{"formula": "gas-phase dissociative ionization e⁻ + IrCp(CO)(NCMe) → IrCp(NCMe) + CO⁺ + 2 e⁻", "case": "NCMe: acetonitrile", "xc": "PBE0-D3(BJ)//ωB97X-D3(BJ)", "remark": "not checked against measurements", "thermodynamic threshold (T = 0 K) [eV]": 16.92}
{"formula": "16-formula-unit anatase TiO2 cell containing 1 Ca_Ti and 2 F_O", "case": "lowest arrangement found, stress-free, space group P-4m2, the ideal anatase cell's axes a ≤ b", "xc": "LDA", "remark": "the same calculation in r2SCAN+rVV10 missed its lab check", "soft-mode frequency ω_s in the a direction [cm^-1]": 250, "soft-mode frequency along the b axis [cm^-1]": 250, "soft-mode frequency along the c axis [cm^-1]": 322, "relative contribution of the soft mode to the lattice dielectric constant along a": 0.24, "soft-mode share of the b-axis lattice permittivity": 0.24, "soft-mode share of the c-axis lattice permittivity": 0.42}
{"formula": "4H-SiC(0001), with one OH on each top Si atom", "case": "etch step (*C)3Si(OH) + HCl(g) → (*C)3SiCl + H2O(g) (HCl replacing OH), 0.98 nm² cell", "xc": "transition-state theory on rev-vdW-DF2//r2SCAN+rVV10", "remark": "r2SCAN+rVV10 missed its lab check on barriers; on the hexagonally stacked one of this polytype's two terraces; the saddle may be that of another motion", "log10 of the reaction rate per free site in s⁻¹ from the gas phase at 1 Torr and 25 °C": -36.0, "log10 of the reaction rate per free site in s⁻¹ from the gas phase at 1 Torr and 250 °C": -19.4, "log10 of the reaction rate per free site in s⁻¹ from the gas phase at 1 Torr and 600 °C": -10.4, "log10 of the rate constant in s⁻¹ for reaction from the adsorbed state at 25 °C": -30.7, "log10 of the rate constant in s⁻¹ for reaction from the adsorbed state at 250 °C": -12.2, "log10 of the rate constant in s⁻¹ for reaction from the adsorbed state at 600 °C": -2.3}
{"formula": "the reaction Zn(N(CH3)2)(C2H5)* → Zn(N(CH3)2)* + C2H5* on Mo(110)", "xc": "RPBE//rev-vdW-DF2", "remark": "this method puts whole depositions too far uphill", "surface reaction energy ΔE, each adsorbate in its own cell [eV]": -0.24}
{"formula": "ZrSiO4", "sg": "I41/amd", "case": "F on O's site, in its lowest form at each charge", "xc": "DD-r2SCAN", "remark": "not checked against measurements", "Ω_rel for q = +1 with E_F at the valence-band maximum [Å³]": 1.0, "relaxation volume for q = +1, E_F at the CBM [Å³]": 5.3, "∂E^f/∂ε_biax, (001) plane, tensile ε > 0, q = +1, E_F = VBM [meV/%]": -21, "minimum ∂E_form/∂ε over orientations, uniaxial tension along [100] with lateral relaxation, charge state +1, Fermi level at E_v [meV/%]": -39, "maximum strain derivative of the defect formation energy over orientations, uniaxial tension along [100], charge state +1, Fermi level at the VBM [meV/%]": 19}
{"formula": "Nb3AsTe3", "sg": "P63/m", "case": "r2SCAN structure", "xc": "LAK", "Fermi velocity averaged over the Fermi surface [×10⁵ m/s]": 2.84}
{"formula": "(2×1)-reconstructed Si(100) surface with one Si–NH2 and one Si–H per dimer, all Si–NH2 on the same side of the row", "case": "O atom (in C5H8O2; bonded to H and C; accepting an H bond from N, donating an H bond to O) of reacted acetylacetone (enol) (inserted into a surface Si-Si bond), coverage 0.85 per nm²", "xc": "r2SCAN ΔSCF on r2SCAN+rVV10 geometries", "remark": "not checked against measurements; other products may be lower", "core-level O 1s binding-energy shift (relative to O bonded to H and C in gaseous Hacac) [eV]": -1.50, "initial-state part of the O 1s shift (relative to O bonded to H and C in gaseous Hacac) [eV]": -0.20, "final-state (screening) part of the O 1s shift (relative to O bonded to H and C in gaseous Hacac) [eV]": -1.30}
{"formula": "beta-Si3N4", "sg": "P63/m", "case": "C on N's site next to C on Si's site, charge +1, C1 symmetry, local vibrational mode: the 3rd highest of 4, in a phonon gap", "xc": "r2SCAN", "remark": "its lab check passed, but had no case like this; the structure may be metastable in r2SCAN; less sure, as it changed much in a smaller cell; may lie within the host's longitudinal optical band", "harmonic vibrational frequency shift on substituting ¹³C for both ¹²C atoms of the defect [cm^-1]": -7.9}
{"formula": "isolated slab with 4 metal-atom layers built from bulk P21/c HfO2 in the (001) orientation", "case": "with 2 H2O taken up on each face per 26 Å² cell", "xc": "one-shot HSE06 on r2SCAN+rVV10 orbitals and geometries", "remark": "not checked against measurements; sensitive to the arrangement of H; the k-mesh can miss a band edge", "VBM depth below the mean vacuum level of the two faces [eV]": 7.17, "electron affinity averaged over both surfaces [eV]": 1.19, "calculated energy band gap (counting any surface states) [eV]": 5.97}
{"formula": "clean copper (111) surface", "case": "reaction [C5HF6O2]* + HfCp(NMe2)3 → NMe2* + [C5HF6O2]Hf(C5H5)(NMe2)2* (HfCp(NMe2)3 = (cyclopentadienyl)tris(dimethylamido)hafnium) at a full inhibitor layer of hexafluoroacetylacetone (enol) (bound by Hhfac → C5HO2F6* + ½ H2; 2.7 per nm²), 1.48 nm² cell, gas at 10 Pa", "xc": "transition-state theory on r2SCAN+rVV10", "remark": "not checked against measurements; from a constrained structure, not a true saddle; the final products' energy is unknown; with estimated vibrations", "log10 of the net turnover frequency in s⁻¹ at 150 °C, neglecting competing reactions": -21.5, "log10 of the net turnover frequency in s⁻¹ at 250 °C, neglecting competing reactions": -17.9, "log10 of the net turnover frequency in s⁻¹ at 350 °C, neglecting competing reactions": -15.4}
{"formula": "PH2(ads) on IrAl(110) with Al/Ir termination", "xc": "rev-vdW-DF2", "d_min(P–Ir), adsorbate P to surface Ir [Å]": 2.32, "d_min(P–Al), adsorbate P to surface Al [Å]": 2.91, "internal P-H bond length of the adsorbate [Å]": 1.43}
{"formula": "2H-WS2 (P63/mmc) substitutionally doped with arsenic to 5.7×10²⁰ cm⁻³ (1.56% of the sulfur sites)", "case": "bulk layered crystal, periodic array of neutral dopants, at the undoped r2SCAN+rVV10 lattice, no spin-orbit coupling", "xc": "TASK on r2SCAN+rVV10 geometries", "remark": "not checked against measurements", "energy of the conduction valley at 0.25 of the way from K to H relative to the band edge (undoped host) [eV]": 0.022, "change on doping in the energy of the conduction valley at 0.25 of the way from K to H relative to the band edge [eV]": 0.018}